First-principles data

We ran r2SCAN on a (211) slab of TaV2 Laves phase (Fd-3m) and found that its vacuum work function is 4.0 eV.
We ran r2SCAN on a (201) slab of Nb2FeB2 (niobium iron boride) (P4/mbm) and found that its vacuum work function is 4.4 eV.
When a (021) slab of La-Rh-Sn compound La2Rh2Sn (C2/c) is calculated with r2SCAN, the vacuum work function is 3.1 eV.
We ran r2SCAN on a (110) slab of Ti-Zn-Sn compound TiZn2Sn (P4/mmm) and found that its vacuum work function is 4.0 eV.